[BEEF-vdW on rescaled rev-vdW-DF2 geometries] single Co_Ir defect on a site 0.7 Å under the stepped (211) surface of Ir (remark: the same calculation in rev-vdW-DF2 missed its lab check on pure metals): substitution energy (Co taken from ferromagnetic solid Co, Ir returned to solid Ir) = 0.06 eV, segregation energy (from the like site 4.6 Å deep, negative if this site is favored) = -0.09 eV
[GGA-PBEsol] HfO2 (Pca2₁), (001) film, ε_biax = +2%, homogeneous ferroelectric switching, layer-swapping path (polar to spacer, spacer to polar) (remark: not checked against measurements): switching barrier = 27.9 meV per formula unit, spontaneous polarization (half the charge switched along c) = 47.1 μC/cm²
[r2SCAN+rVV10//rev-vdW-DF2] atomic H adsorbed on Mo(110) precovered with 7.1 SiCl per nm², 1.12 nm² cell (remark: the same calculation in rev-vdW-DF2 missed its lab check on clean surfaces): formation energy (against H2(g)) = -0.33 eV, change in adsorption energy from the clean surface (positive if weaker) = 0.48 eV
[HSE06 ΔSCF on r2SCAN+rVV10 geometries] (101) face of alpha-cristobalite SiO2 carrying 4.9 hydroxyls per square nanometre as single silanols, C atom (in C9H17HfN2O3; bonded to 2 H, N and O) of the adsorbed product of the step O-Hf(C5H5)(NMe2)2* + O3 → O-Hf(C5H5)(NMe2)(NMeCH2-OOOH)* (earlier: HfCp(NMe2)3 binds at O-H and loses NMe2 as HNMe2), adsorbate coverage of 0.61 per nm² (remark: not checked against measurements; the product may have lower forms): core-level C 1s binding-energy shift (relative to C bonded to 3 H and N in gaseous HfCp(NMe2)3) = 2.09 eV